Computed values

formula; symmetry; case; method; remark; result; experiment
HfV2O7; Pa-3; Nb on Hf's site; r²SCAN with HSE06 band edges; further charges may be stable; "transition level above valence band (+1/0) 3.40 eV; transition level below conduction band (+1/0) 0.74 eV"; -
NbN(100)–single-layer BiOBr interface; -; -; r²SCAN+rVV10 with HSE06 band edges; this method failed a lab check: a barrier's change between two contacts, against spectra; electron barrier -0.842 eV; -
Al₀.₀₆₂₅Ga₀.₉₃₇₅As₀.₀₆₂₅Sb₀.₉₃₇₅/InSb₀.₃₁₂₅P₀.₆₈₇₅ heterojunction, pseudomorphic on GaSb(001); -; -; HSE06 + spin-orbit coupling; -; "electron barrier from the first layer into the second -0.375 eV; calculated second layer's gap 0.573 eV"; -
Li₂IrF₆; P4₂/mnm, No. 136; -; r²SCAN; -; "quadrupole coupling size (Ir) 839 MHz; highest NQR line (Ir) 421 MHz"; -
alpha-Tb; -; -; r²SCAN+D4; -; "lattice constant a 3.623 Å; lattice constant c 5.704 Å"; a = 3.6, c = 5.7 Å (cph)
Sm₂O₂Se; P-3m1, No. 164; -; r²SCAN; -; energy above hull 0.0 meV/atom; -
TiCoPt2; I4/mmm; -; r²SCAN + spin-orbit coupling; -; "orbital moments (spins along c, Pt) 0.031 μB; orbital moments (spins along [110], Ti) -0.025 μB; orbital moments (spins along [110], Co) 0.068 μB; orbital moments (spins along [110], Pt) 0.027 μB"; -
SrLa₃Ir; Imma, No. 74; -; r²SCAN; -; "field gradient Vzz (Ir) -17.7 ×10²¹ V/m²; field gradient's asymmetry (Ir) 0.10"; -
CaB5O7F3; Cmc21; at 300 K; r²SCAN; -; "lattice thermal conductivity within one 100 nm grain (a) 2.5 W/(m K); lattice thermal conductivity within one 100 nm grain (b) 1.6 W/(m K); lattice thermal conductivity within one 100 nm grain (c) 2.5 W/(m K)"; -
Cmce CoGe2(110) on Pnma Mg2SiO4(101); -; -; r²SCAN+rVV10; this method failed a lab check: work of separation; work of separation 1.24 J/m²; -
thortveitite-type Y₂Si₂O₇; -; O self-interstitial (Oᵢ); r²SCAN with HSE06 band edges; further charges may be stable; "unpaired electrons (charge +2) 2; unpaired electrons (charge 0) 0.00; unpaired electrons (charge -2) 0.00"; -
Zn(0001) on KCl(001) (rock salt structure); -; -; r²SCAN+rVV10; -; spacing 3.17 Å; -
Ti2RhIr; Fm-3m; 193Ir Mössbauer spectrum; r²SCAN; -; quadrupole splitting (Ir) -0.03 mm/s; -
Zr₆Co₅Rh; Cmmm, No. 65; -; r²SCAN + spin-orbit coupling; -; "magnetic anisotropy constant 0.0023 MJ/m³; magnetic anisotropy energy 0.0006 meV per magnetic atom"; -
LaIr₄In₂Ge₄; I-42m, No. 121; -; r²SCAN; -; "field gradient Vzz (Ir) -12.6 ×10²¹ V/m²; field gradient's asymmetry (Ir) 0.09"; -
ScTaPt₄; C2/m, No. 12; -; r²SCAN; -; "field gradient Vzz (Ta) -6.66 ×10²¹ V/m²; field gradient's asymmetry (Ta) 0.15"; -
Rh(111) on AlPO4(10−12) (berlinite structure); -; -; r²SCAN+rVV10 with HSE06 band edges; -; electron barrier 3.36 eV; -
TaNb₆Ir; Cmmm, No. 65; -; r²SCAN; -; "quadrupole coupling size (Ir) 17.2 MHz; highest NQR line (Ir) 9.29 MHz"; -
BaGeB₂Se₆; P1, No. 1; -; r²SCAN; -; "rms displacement at 298 K (B, a) 0.093 Å; rms displacement at 298 K (B, b) 0.099 Å; rms displacement at 298 K (B, c) 0.098 Å; rms displacement at 298 K (Se, a) 0.095 Å; rms displacement at 298 K (Se, b) 0.099 Å; rms displacement at 298 K (Se, c) 0.097 Å"; -
RbMnScTe3; Cmcm; -; r²SCAN + spin-orbit coupling; -; "orbital moments (spins along b, Mn) 0.042 μB; orbital moments (spins along a, Mn) 0.041 μB"; -
MgUB₂O₇; Pbcm, No. 57; T = 300 K; r²SCAN; -; "frequency below which heat is carried (50%) 54 cm-1; frequency below which heat is carried (90%) 167 cm-1"; -
MnIr₆Ga₅; Immm, No. 71; -; r²SCAN; -; field gradient's asymmetry (Mn) 0.29; -
La₃AgAu; Cmcm, No. 63; Au-197 Moessbauer spectrometry; r²SCAN; -; "quadrupole splitting (Au) -0.36 mm/s; field gradient Vzz (Au) -3.33 ×10²¹ V/m²; field gradient's asymmetry (Au) 0.23"; -
YPd₄AuAl₂; I4/mmm, No. 139; -; r²SCAN; -; "field gradient Vzz (Au) -24.1 ×10²¹ V/m²; field gradient's asymmetry (Au) 0.00; quadrupole coupling size (Au) 319 MHz; highest NQR line (Au) 159 MHz"; -